DFT results

PBE0 gives GeZrO4 (space group P-4m2) (on the lattice of HfZrO4) a theoretical direct gap Eg,dir of 2.248 eV.